| formula | symmetry | system | theory | result |
|---|---|---|---|---|
| Pd3Sn4 | C2/m | temperature: 1200 | PET-MAD, by classical dynamics | mean linear thermal expansion from 300 K to 1200 K in dynamics under a universal potential 17.3 10⁻⁶/K |
| Ba3TiO5(101) surface | I4/mcm | - | r2SCAN | ionization potential 4.3 eV |
| ilmenite-type silver antimonate | - | - | optB86b-vdW | formation energy -1.1 eV per atom |
| Au(SO3)Br | P-1 | - | r2SCAN+rVV10 | hole self-trapping energy 0.05 eV; depth of the self-trapped hole's level 0.44 eV |